Computed values

* GeBiSbTe3Se, nanosheet: GGA-PBE (remark: doubtful: the cell and its end members may not have kept one structure) alloy formation energy referenced to the corresponding GeBiSbTe4 and GeBiSbSe4 sheets 3.601 meV atom⁻¹
* GeBiSbTeSe3, nanosheet: GGA-PBE (remark: doubtful: the cell and its end members may not have kept one structure) alloy formation energy referenced to the corresponding GeBiSbTe4 and GeBiSbSe4 sheets 8.025 meV atom⁻¹